- AlGaAs₂(110)/TiC interface: r²SCAN interfacial energy σ 0.42 J/m2
- InP(100)/Yb₃Si₅ interface: r²SCAN interfacial energy σ 0.43 J/m2
- MoB on CdSe(10-10): r²SCAN interfacial energy σ 1.74 J/m2
- Si(100)/HfW₂ interface: r²SCAN interfacial energy σ 0.28 J/m2